AlN, Al vacancy neighboring Si substituting for Al (V_Al–Si_Al), charge +1, spin 3/2, about C1 symmetry, nucleus: N with 3 Al at 1.87 to 1.89 Å, with the most spin; DD-PBE0 on HSE06 geometries (remark: the ground state is unsure); isotropic ¹⁴N hyperfine coupling a: 9.04 MHz; axial ¹⁴N hyperfine coupling b (A∥ = a + 2b): 12.5 MHz; quadrupole coupling eQVzz/h of ¹⁴N: 5.64 MHz; net spin on the atom (in its Voronoi cell): 0.842 electrons